formula	space group	theory	mean electron mass [electron masses]
Rb3Sc3USe8	R-3m	r2SCAN+rVV10	2.70
Cs3Tl2I3Br2	I4/mmm	r2SCAN+rVV10	0.50
BaSbF5	Pbcm	r2SCAN meta-GGA	0.76
Lu3BiSn4O14	R-3m	r2SCAN meta-GGA	0.51
In2P2O7	P21/c	r2SCAN meta-GGA	1.20
ordered CdTe0.8S0.2	R3m	r2SCAN+rVV10	0.13
C34H30O8	P-1	r2SCAN+rVV10	0.93
KSrCoH6	F-43m	r2SCAN meta-GGA	0.89
NaPbB5O9	P21/c	r2SCAN meta-GGA	2.00
Ba3S4I2	C2/c	r2SCAN+rVV10	1.30
Rb4YAc3O8	R-3m	r2SCAN meta-GGA	0.43
AgMoF6	P-1	r2SCAN+U	9.70
beta-LiAlH4	-	r2SCAN+rVV10	0.55
Li2HP3O9	P1	r2SCAN meta-GGA	0.59
K2TlI3	Immm	r2SCAN+rVV10	0.49
C10H4CuN5O2	P-1	r2SCAN+rVV10	2.40
La2CoCrO6	P21/c	r2SCAN+U	1.60
Pb2B5O9I	Pnn2	r2SCAN meta-GGA	1.90
SnTeS4	P2/m	r2SCAN+rVV10	0.46
Bi2Po2Se	R-3m	r2SCAN+rVV10	0.06
C18H14FNO3S	P-1	r2SCAN+rVV10	8.30
Na2Er2HfS6	C2/m	r2SCAN meta-GGA	0.65
C17H16O4S	Cc	r2SCAN+rVV10	13.00
Ta2Rh2GaSb	I-42d	r2SCAN meta-GGA	0.35
KTl(CN)4	I41/a	r2SCAN meta-GGA	3.80
BaAc2ZnO5	I4/mcm	r2SCAN meta-GGA	0.83
Na2PdO2	Immm	r2SCAN meta-GGA	1.10
EuCO2Cl	C2/m	r2SCAN meta-GGA	9.70
SrAlRuO6	P312	r2SCAN meta-GGA	3.80
ScCr(BO3)2	R-3	r2SCAN+U	1.50
Ag4GeO4	P-1	r2SCAN meta-GGA	0.45
C3H9N9O	P21	r2SCAN+rVV10	5.40